Compound; Space group; Method; States at Fermi level with spin-orbit coupling [per eV per atom]
Ba4BiAs2; I-42d; r2SCAN+rVV10; 0.83